Simulation summary

Crystal & Symmetry & Theory & Result \\
\hline
monoclinic Tl$_{2}$Pb$_{2}$NpO$_{6}$ & C2/m, #12 & r²SCAN & E$_{f}$ -1.74 eV/atom \\
orthorhombic ordered Rb$_{0.5}$Na$_{0.5}$AgCl$_{2}$ & I222, #23 & r2SCAN+rVV10 & average Rb Bader charge 0.86 e; average Na Bader charge 0.88 e; average Ag Bader charge 0.53 e; average Cl Bader charge -0.70 e \\
rhombohedral Li$_{4}$VCl$_{6}$F & R3m, #160 & r2SCAN+U shifted to the HSE06 gap & direct optical absorption onset E$_{onset}$ at 10 μm⁻¹ 5.14 eV; linear absorption coefficient (direct transitions, 589 nm) 0.00 per μm; ideal PCE at 0.5 μm absorber thickness (direct transitions only) 1.4 % \\
tetragonal Ra$_{2}$PoSe$_{2}$ & I4/mmm, #139 & r2SCAN+rVV10 & V$_{zz}$(Ra) 16.1 ×10²¹ V/m²; asymmetry parameter of the electric field gradient at Ra 0.00; V$_{zz}$(Po) 225 ×10²¹ V/m²; asymmetry parameter of the electric field gradient at Po 0.00; V$_{zz}$(Se) 22.4 ×10²¹ V/m²; asymmetry parameter of the electric field gradient at Se 0.00 \\
monoclinic RbAgCoCl$_{4}$ & P2$_{1}$/m, #11 & r2SCAN+U+rVV10 & Cl 3p orbital occupancy per atom 5.6; DOS-weighted average of E − E$_{VBM}$ over occupied Cl 3p states -2.35 eV \\
cubic Li$_{2}$NiH$_{6}$ & Fm$\bar{3}$m, #225 & HSE & calculated VBM–CBM gap 3.27 eV \\
orthorhombic Zr$_{6}$C$_{2}$O & Pnnm, #58 & r²SCAN & hyperbolic bandwidth 0.00 eV; average imaginary part of the interband relative permittivity (800–2500 nm) 35 \\
monoclinic Pd$_{5}$P & C2/m, #12 & r²SCAN & Pd 4d projected DOS at the Fermi level (states/eV per Pd atom) 0.36; P 3p projected DOS at the Fermi level (states/eV per P atom) 0.40 \\